According to DFT (LDA), Y/Ta-substituted SrTiO3 in the perovskite structure (1 Ti-site Y and 1 Ti-site Ta per 4 f.u.) (lowest-energy config. found, stress = 0, SG P1, pseudocubic a ≤ b ≤ c) (remark: not checked against measurements) has a lattice parameter a of 3.967 angstrom, a unit-cell edge length b of 3.969 angstrom, a c-axis length of 3.984 angstrom, a cell volume per formula unit of 62.73 Å^3, an average cation–anion–cation bond angle between linked octahedra of 159.7 ° and a largest cell-angle deviation Δθ_max from 90° of 0.3 °.

At the DFT-HSE06 level, Hf2Pd (I4/mmm) (r2SCAN-relaxed structure) shows a ballistic conductance per unit area across the (001) plane of 0.576 ×10¹⁵ S/m², a ballistic conductance per unit area across the (100) plane of 0.641 ×10¹⁵ S/m², a ballistic conductance per unit area across the (110) plane of 0.621 ×10¹⁵ S/m², a ballistic conductance per unit area across the (101) plane of 0.636 ×10¹⁵ S/m² and a ballistic conductance per unit area across the (111) plane of 0.625 ×10¹⁵ S/m².

According to transition-state theory on optB88-vdW//r2SCAN+rVV10, the reaction Ru(tmm)(CO)3 → Ru(tmm)(CO)2* + CO* (Ru(tmm)(CO)3 = tricarbonyl(trimethylenemethane)ruthenium) at a full inhibitor layer of CF3COOH (bound by CF3COOH → C2O2F3* + ½ H2; 6.1 per nm²) on bare copper(111) (at a gas pressure of 10 Pa, in a 1.48 nm² simulation cell) (remark: not checked against measurements; a surface atom is drawn up, over an unknown barrier; an unconfirmed saddle; with estimated vibrations) has a log10(k/s⁻¹) from the adsorbed state at 250 °C of -4.2.

At the transition-state theory on rev-vdW-DF2//r2SCAN+rVV10 level, the reaction O-H* + Ru(PhEt)(Et-chd) → O-Ru(PhEt)(Et-chd·H)* (Ru(PhEt)(Et-chd) = (1-ethyl-1,4-cyclohexadiene)(ethylbenzene)ruthenium) on amorphous HfO2 with 6.7 OH per nm² (1.19 nm² cell, gas at 10 Pa) (remark: this method missed its lab check on sticking probabilities; a lower path may exist; a structure isn't fully relaxed; crowded by its periodic images; one patch of a glass that a learned potential made) shows an Arrhenius activation energy at 250 °C, relative to the adsorbed state of 1.40 eV, a log10(k/s⁻¹) from the adsorbed state at 250 °C of -1.2, a base-10 logarithm of the reverse rate coefficient in s⁻¹ at 250 °C of 5.2 and a log₁₀ of the forward reaction rate per surface site (s⁻¹) at 250 °C, back reaction ignored of -6.0.

According to optB88-vdW//r2SCAN+rVV10, the reaction [C7H17NO2Si]H* + HfCl4 → [C7H17NO2Si]HfCl3* + HCl at a full inhibitor layer of (3-aminopropyl)triethoxysilane (bound by APTES + H* → SiC7H18NO2* + C2H6O; 1.4 per nm²) on a-SiO2 (4.1 OH/nm²) (in-plane cell area 1.45 nm²) (remark: not checked against measurements; from a constrained structure, not a true saddle; one patch of a glass that a learned potential made; the products lie above the transition state; the slab has a lower form) has a transition-state energy relative to the separated reactants of 0.24 eV.

At the transition-state theory on optB88-vdW//r2SCAN+rVV10 level, the reaction Ru(dmbd)(CO)3 → Ru(dmbd)(CO)2* + CO* (Ru(dmbd)(CO)3 = tricarbonyl(2,3-dimethylbutadiene)ruthenium) on bare Pt(111) (1.07 nm² cell, gas at 10 Pa) (remark: r2SCAN+rVV10 missed its lab check on sticking probabilities; its electronic state is in doubt) shows a base-10 logarithm of the reverse rate coefficient in s⁻¹ at 250 °C of 0.7 and a log10 γ (γ = reaction probability per collision) at 250 °C of 0.0.

At the HSE06 at r2SCAN's lattice level, a vacancy of N next to interstitial H in β-Si3N4 (P63/m) (charge -2, Cs symmetry) shows a hydrogen–silicon bond distance in the defect center of 1.538 angstrom.

According to ωB97M-V//ωB97X-D3(BJ), formation of CH2F⁻ and Cl from the weakly bound fragment complex CH2FCl⁻ in the gas phase (remark: not checked against measurements) has an energy of dissociation at 0 K of 3.71 eV.

At the r2SCAN+rVV10 level, the reaction Ga-O + HF → Ga-F + H-O of one molecule with one Ga-O bond in vitreous InGaZnO4 (single representative site, bond length 1.9 Å, nearest neighbors 5 O for the attacked Ga and 1 Ga and 3 In for the leaving O, whose other bonds lie at 95°, 97° and 134° to the breaking bond) (remark: this method missed its lab check on reaction energies; a learned potential made the glass; other bonds change too; the search is unsure in glasses with a metal; the molecule falls apart with no barrier; the attacked bond doesn't fully break) shows a reaction free energy (25 °C, 1 bar of each gas) of 0.35 eV, a reaction free energy (400 °C, 1 bar of each gas) of 0.93 eV and a reaction free energy (900 °C, 1 bar of each gas) of 1.68 eV.

According to DFT-PBEsol, Ru(0001) with a 1 ML pseudomorphic Pt cap (remark: the added element's arrangement is assumed) has a workfunction of 5.62 eV.

According to r2SCAN+rVV10, a 5-atom Co cluster on single-layer hexagonal BN (lowest-energy structure found, unreacted with the surface) (remark: this method missed its lab check; the reference is hcp Co, though this method puts fcc lower) has an energy per atom above the bulk-metal reference of 2.53 eV.

At the ωB97M-V//ωB97X-D3(BJ) level, gaseous Zn(OSiMe3) (name: (trimethylsiloxo)zinc) shows a Zn 4s character of the orbital vacated on vertical ionization of 67 %, an O 2p character of the orbital vacated on vertical ionization of 16 %, a fraction of the vertically ionized orbital outside the occupied free-atom shells of 12 % and an RMS radius of the vertically ionized orbital of 1.9 angstrom.

According to PBEsol + Boltzmann transport with a constant mean free path, LaIr4B4 (P42/n) (r2SCAN-relaxed structure) (remark: not checked against measurements) has an orbital MR (B ⊥ I, Bλ = 100 T nm, three-axis average) of 2.0 %, an orbital MR (B ⊥ I, Bλ = 1000 T nm, three-axis average) of 49 %, a longitudinal orbital magnetoresistance Δρ/ρ at Bℓ = 100 T nm, averaged over three axes of 1.1 % and a longitudinal orbital magnetoresistance Δρ/ρ at Bℓ = 1000 T nm, averaged over three axes of 28 %.

According to r2SCAN+rVV10, a single Au adatom on 2% biaxially tensile-strained freestanding monolayer 2H-MoS2 (remark: not checked against measurements) has a formation energy of the neutral defect relative to bulk fcc Au of 2.76 eV.

According to transition-state theory on RPBE with r2SCAN+rVV10's prefactor, an individual Ir atom on an uncovered TiC(100) substrate (remark: the same calculation in r2SCAN+rVV10 missed its lab check on barriers) has a rate constant k_hop(25 °C) per path, easiest direction of 1.8e+07 s⁻¹, a rate constant k_hop(100 °C) per path, easiest direction of 2e+08 s⁻¹, a rate constant k_hop(250 °C) per path, easiest direction of 3.3e+09 s⁻¹ and a rate constant k_hop(400 °C) per path, easiest direction of 1.5e+10 s⁻¹.

At the r2SCAN molecular dynamics level, a lattice Si atom given an initial recoil energy in silicon (Si) (Fd-3m) (PKA coordinated by 4 Si, 144-atom supercell, 0 K, recoil direction [-1 -0.32 -0.49], 54° from the direction to a bonded neighbor, impact parameter 0.6 Å with the Si atom 4.5 Å ahead, single trajectory, PKA energy 15.7 eV) shows a distance of the primary knock-on atom (PKA) from its initial position at 3.26 fs of 0.34 angstrom, a distance of the primary knock-on atom (PKA) from its initial position at 5.49 fs of 0.56 angstrom, a distance of the primary knock-on atom (PKA) from its initial position at 7.8 fs of 0.78 angstrom, a distance of the primary knock-on atom (PKA) from its initial position at 11.46 fs of 1.12 angstrom, a distance of the primary knock-on atom (PKA) from its initial position at 16.64 fs of 1.56 angstrom and a distance of the primary knock-on atom (PKA) from its initial position at 25.01 fs of 2.22 angstrom.